Simulation summary

SiAsH (P3m1); r²SCAN+rVV10; calculated density: 2.98 g/cm³; decomposition energy (negative if stable): 44 meV/atom; energy of cohesion: 3.44 eV per atom
Li$_{3}$Ga$_{2}$ (R-3m); r²SCAN; calculated density: 3.57 g/cm³; decomposition energy (negative if stable): -5 meV/atom; energy of cohesion: 2.44 eV per atom; density of states at the Fermi energy: 0.18 per eV per atom
TlBa2TaO6 (R-3); r²SCAN; calculated density: 8.39 g/cm³; energy of cohesion: 5.79 eV per atom
YTiNbO$_{6}$ (P2$_{1}$2$_{1}$2$_{1}$); r²SCAN; calculated density: 5.13 g/cm³; decomposition energy (negative if stable): 13 meV/atom; energy of cohesion: 6.99 eV per atom